DFT results

According to DFT (PBEsol), orthorhombic BaSi (barium silicide) [Cmcm, #63] has a density of electronic states g(E) within roughly 0.2 eV on either side of the Fermi level of 0.336 states/eV per atom.
At the r2SCAN+rVV10 level, a free-standing 2D crystal of 3R-NbS₂ (2 layers thick) shows a density of electronic states g(E) within roughly 0.2 eV on either side of the Fermi level of 0.909 states/eV per atom.
At the DFT (PBEsol) level, the cubic Ti (110) surface [Fm-3m, #225] (film 18.6 angstroms in thickness) shows a density of electronic states g(E) within roughly 0.2 eV on either side of the Fermi level of 1.635 states/eV per atom.
At the DFT (PBEsol) level, the (100) face of orthorhombic ZrNiGe₂ (zirconium nickel germanide) [Pmn2₁, #31] (film 7.8 angstroms in thickness) shows a density of electronic states g(E) within roughly 0.2 eV on either side of the Fermi level of 0.464 states/eV per atom.
According to r2SCAN+rVV10, the L12 MnPt₃ (111) surface (film 4.5 angstroms in thickness) has a density of electronic states g(E) within roughly 0.2 eV on either side of the Fermi level of 0.778 states/eV per atom, a spin polarization around the Fermi energy of -7.97 % and a largest on-site spin moment of 4.210 Bohr magnetons.
According to DFT (PBE), the hexagonal TaSi₂ (0001) surface (film 6.5 angstroms in thickness) has a density of electronic states g(E) within roughly 0.2 eV on either side of the Fermi level of 0.780 states/eV per atom.
At the PBE+rVV10L level, monoclinic NbWS₄ (niobium tungsten sulfide) [Cm, #8] shows a density of electronic states g(E) within roughly 0.2 eV on either side of the Fermi level of 0.447 states/eV per atom.
At the DFT (PBEsol) level, the (110) surface of HfWCo [Fmmm] (8.5 Å film) shows a density of electronic states g(E) within roughly 0.2 eV on either side of the Fermi level of 1.029 states/eV per atom.
At the DFT (PBEsol) level, the C54 TiSi₂ (001) surface [Fddd, #70] (film 10.7 angstroms in thickness) shows a density of electronic states g(E) within roughly 0.2 eV on either side of the Fermi level of 0.589 states/eV per atom.
According to r2SCAN+D3(BJ)-ATM, the hexagonal ReB₂ (10-10) surface (film 10.1 angstroms in thickness) has a density of electronic states g(E) within roughly 0.2 eV on either side of the Fermi level of 0.258 states/eV per atom.
According to DFT (PBEsol), the orthorhombic ordered W₀.₅Mo₀.₅Si₂ (110) surface [Imma, #74] (film 5.9 angstroms in thickness) has a density of electronic states g(E) within roughly 0.2 eV on either side of the Fermi level of 0.455 states/eV per atom.
At the DFT (PBE) level, the (11-20) surface of CuCrSe2 [R3m] (3.6 Å film) shows a density of electronic states g(E) within roughly 0.2 eV on either side of the Fermi level of 0.411 states/eV per atom, a spin polarization around the Fermi energy of 100 % and a largest on-site spin moment of 3.358 Bohr magnetons.
At the DFT (PBEsol) level, the orthorhombic ordered Hf₀.₅Zr₀.₅Si₀.₅Ge₀.₅ (100) surface [Pmn2₁, #31] (film 7.6 angstroms in thickness) shows a density of electronic states g(E) within roughly 0.2 eV on either side of the Fermi level of 0.492 states/eV per atom.
According to DFT (PBE), the monoclinic intermetallic AuCu₅ (001) surface [P2/m, #10] (film 12.8 angstroms in thickness) has a density of electronic states g(E) within roughly 0.2 eV on either side of the Fermi level of 0.308 states/eV per atom.
According to DFT (PBEsol), orthorhombic TaWO₄ (tantalum tungsten oxide) [Cmmm, #65] (remark: doubtful) has a density of electronic states g(E) within roughly 0.2 eV on either side of the Fermi level of 0.424 states/eV per atom.
At the vdW-DF2 level, the (10-10) surface of PdNi [R-3m] (4.6 Å film) shows a density of electronic states g(E) within roughly 0.2 eV on either side of the Fermi level of 1.530 states/eV per atom, a spin polarization around the Fermi energy of -76.09 % and a largest on-site spin moment of 0.911 Bohr magnetons.
According to PW91, the tetragonal intermetallic RuPdZnPb (110) surface [P4mm, #99] (film 11.4 angstroms in thickness) has a density of electronic states g(E) within roughly 0.2 eV on either side of the Fermi level of 0.591 states/eV per atom.
At the r2SCAN+rVV10 level, the (010) face of orthorhombic TiNiGe₂ (titanium nickel germanide) [Pmn2₁, #31] (film 11.5 angstroms in thickness) shows a density of electronic states g(E) within roughly 0.2 eV on either side of the Fermi level of 0.510 states/eV per atom.
According to DFT (PBEsol), a slab model of the (0001) surface of Ag (thickness ≈ 10 Å, Au substituted for the outermost Ag) (remark: doubtful) has a density of electronic states g(E) within roughly 0.2 eV on either side of the Fermi level of 0.285 states/eV per atom.
According to WC, the hexagonal intermetallic ZnAg₃ (0001) surface [P6₃/mmc, #194] (film 11.6 angstroms in thickness) (remark: doubtful) has a density of electronic states g(E) within roughly 0.2 eV on either side of the Fermi level of 0.360 states/eV per atom.
At the PBE+D3(BJ) level, the hexagonal intermetallic AgAl (11-20) surface [P-6m2, #187] (film 7.4 angstroms in thickness) (remark: doubtful) shows a density of electronic states g(E) within roughly 0.2 eV on either side of the Fermi level of 0.308 states/eV per atom.
According to DFT-LDA, the cubic Co (001) surface [Fm-3m, #225] (film 3.5 angstroms in thickness) has a density of electronic states g(E) within roughly 0.2 eV on either side of the Fermi level of 1.474 states/eV per atom, a spin polarization around the Fermi energy of -71.85 % and a largest on-site spin moment of 1.727 Bohr magnetons.
According to AM05, the (110) face of cubic LaB₆ (lanthanum boride) [Pm-3m, #221] (film 5.8 angstroms in thickness) has a density of electronic states g(E) within roughly 0.2 eV on either side of the Fermi level of 0.456 states/eV per atom.
According to DFT (PBEsol), a (101) film of Hf2Ge (about 8 Å thick, with Al for the outermost Hf) has a density of electronic states g(E) within roughly 0.2 eV on either side of the Fermi level of 0.415 states/eV per atom.
At the DFT (PBE) level, the pyrite-type CuSe₂ (001) surface (film 12.0 angstroms in thickness) shows a density of electronic states g(E) within roughly 0.2 eV on either side of the Fermi level of 0.556 states/eV per atom.
At the WC level, the (110) face of tetragonal WMoN (tungsten molybdenum nitride) [I4₁md, #109] (film 6.0 angstroms in thickness) shows a density of electronic states g(E) within roughly 0.2 eV on either side of the Fermi level of 0.813 states/eV per atom.
At the DFT (PBE) level, the (100) surface of Hf5ZrN6 [C2/m] (14.5 Å film) shows a density of electronic states g(E) within roughly 0.2 eV on either side of the Fermi level of 0.383 states/eV per atom.
According to DFT (r2SCAN), C11b WSi₂ has a density of electronic states g(E) within roughly 0.2 eV on either side of the Fermi level of 0.072 states/eV per atom.
According to DFT (PBE), the rhombohedral intermetallic NiCu₄ (10-11) surface [R-3m, #166] (film 6.5 angstroms in thickness) has a density of electronic states g(E) within roughly 0.2 eV on either side of the Fermi level of 0.596 states/eV per atom.
According to rev-vdW-DF2, a slab model of the (100) surface of TiMoSi₂ (titanium molybdenum silicide) (≈8-Å-thick layer with the outermost Ti substituted by Ta, indices in the ordered crystal's lattice basis) has a density of electronic states g(E) within roughly 0.2 eV on either side of the Fermi level of 0.596 states/eV per atom.
At the DFT-LDA level, a free-standing 2D crystal of monoclinic TiSnS₂Se₂ [Cm, #8] (1 layer thick) shows a density of electronic states g(E) within roughly 0.2 eV on either side of the Fermi level of 0.221 states/eV per atom.
At the DFT (PBEsol) level, the (100) surface of BaFe2PAs [I4mm] (5.8 Å film) (remark: doubtful) shows a density of electronic states g(E) within roughly 0.2 eV on either side of the Fermi level of 1.232 states/eV per atom.